* Ba₃NpTi₂O₉ (No. 164): r²SCAN+U Ti 3d electron count per atom (filled states) 1.9, DOS-weighted average of E − E_VBM over occupied Ti 3d states -4.05 eV, O 2p electron count per atom (filled states) 5.0, DOS-weighted average of E − E_VBM over occupied O 2p states -3.13 eV
* C16H14N4O4 (P21/c): r²SCAN+rVV10 N 2p electron count per atom (filled states) 3.6, DOS-weighted average of E − E_VBM over occupied N 2p states -3.02 eV
* RbC₂N₇O₆ (No. 2): DFT (r2SCAN) Rb 4p electron count per atom (filled states) 6.0, DOS-weighted average of E − E_VBM over occupied Rb 4p states -8.24 eV, C 2p electron count per atom (filled states) 2.1, DOS-weighted average of E − E_VBM over occupied C 2p states -5.35 eV, N 2p electron count per atom (filled states) 2.7, DOS-weighted average of E − E_VBM over occupied N 2p states -4.35 eV
* Sc₄Pd₂Cu₃ (No. 12): DFT (r2SCAN) Sc 3d electron count per atom (filled states) 1.9, occupied Sc 3d band center relative to the Fermi level -2.16 eV, Pd 4d electron count per atom (filled states) 9.3, occupied Pd 4d band center relative to the Fermi level -3.68 eV, Cu 3d electron count per atom (filled states) 9.7, occupied Cu 3d band center relative to the Fermi level -3.29 eV
* Ta₂NiIr (No. 123): DFT (r2SCAN) Ta 5d electron count per atom (filled states) 4.0, occupied Ta 5d band center relative to the Fermi level -2.77 eV, Ni 3d electron count per atom (filled states) 8.8, occupied Ni 3d band center relative to the Fermi level -2.16 eV, Ir 5d electron count per atom (filled states) 7.9, occupied Ir 5d band center relative to the Fermi level -3.64 eV
* Rb₂BaSnSe₄ (No. 121): r²SCAN+rVV10 Sn 5p electron count per atom (filled states) 2.1, Se 4p electron count per atom (filled states) 5.0, DOS-weighted average of E − E_VBM over occupied Se 4p states -1.09 eV
* shandite-type Rh₃Pb₂Se₂: DFT (r2SCAN) Se 4p electron count per atom (filled states) 4.3, occupied Se 4p band center relative to the Fermi level -4.10 eV
* La8Co3Pt2 (C2/m): DFT (r2SCAN) La 5d electron count per atom (filled states) 2.2, occupied La 5d band center relative to the Fermi level -1.77 eV, La 4f electron count per atom (filled states) 0.2, occupied La 4f band center relative to the Fermi level -1.66 eV, Co 3d electron count per atom (filled states) 8.0, occupied Co 3d band center relative to the Fermi level -1.56 eV
* Sc₆SnAs₂Te₃ (No. 12): DFT (r2SCAN) As 4s electron count per atom (filled states) 1.6, occupied As 4s band center relative to the Fermi level -11.50 eV, As 4p electron count per atom (filled states) 4.1, occupied As 4p band center relative to the Fermi level -3.42 eV, Te 5s electron count per atom (filled states) 1.7, occupied Te 5s band center relative to the Fermi level -12.39 eV
* Ti₂GeN (No. 166): DFT (r2SCAN) Ti 3d electron count per atom (filled states) 2.8, occupied Ti 3d band center relative to the Fermi level -2.88 eV, Ge 4s electron count per atom (filled states) 1.5, occupied Ge 4s band center relative to the Fermi level -9.07 eV, Ge 4p electron count per atom (filled states) 2.9, occupied Ge 4p band center relative to the Fermi level -3.66 eV
* CsAuTe (No. 51): r²SCAN+rVV10 Te 5p electron count per atom (filled states) 4.8, DOS-weighted average of E − E_VBM over occupied Te 5p states -1.94 eV
* Cs₄Mn₃InCl₁₂ (No. 229): r²SCAN+U+rVV10 In 5p electron count per atom (filled states) 1.2, Cl 3p electron count per atom (filled states) 5.7, DOS-weighted average of E − E_VBM over occupied Cl 3p states -3.97 eV
* CsZnRuF₆ (No. 74): DFT (r2SCAN) F 2p electron count per atom (filled states) 5.7, DOS-weighted average of E − E_VBM over occupied F 2p states -5.50 eV
* Pt6ZnGa8 (R-3): DFT (r2SCAN) Pt 5d electron count per atom (filled states) 9.0, occupied Pt 5d band center relative to the Fermi level -3.98 eV, Zn 3d electron count per atom (filled states) 10, occupied Zn 3d band center relative to the Fermi level -7.60 eV, Ga 4s electron count per atom (filled states) 1.1, occupied Ga 4s band center relative to the Fermi level -7.36 eV
* K₃PdRh₃O₈ (No. 166): DFT (r2SCAN) K 3p electron count per atom (filled states) 5.9, DOS-weighted average of E − E_VBM over occupied K 3p states -13.87 eV, Pd 4d electron count per atom (filled states) 8.0, DOS-weighted average of E − E_VBM over occupied Pd 4d states -4.41 eV, Rh 4d electron count per atom (filled states) 7.3, DOS-weighted average of E − E_VBM over occupied Rh 4d states -2.32 eV
* TiV5Mo2 (I4/mmm): DFT (r2SCAN) Ti 3d electron count per atom (filled states) 2.9, occupied Ti 3d band center relative to the Fermi level -1.53 eV, V 3d electron count per atom (filled states) 3.9, occupied V 3d band center relative to the Fermi level -1.40 eV, Mo 4d electron count per atom (filled states) 5.4, occupied Mo 4d band center relative to the Fermi level -2.11 eV